DFT results

1. Pd₄SbAs (Cmc2₁): DFT-r2SCAN volume 16.6 Å³/atom
2. La₂Rh₄GeSi₃ (P4̄m2): DFT-r2SCAN volume 17.8 Å³/atom
3. Sr₄Al₅Ge₆ (Cmc2₁): DFT-r2SCAN volume 23.8 Å³/atom
4. Er₂Au (Pnma): DFT-r2SCAN volume 25.1 Å³/atom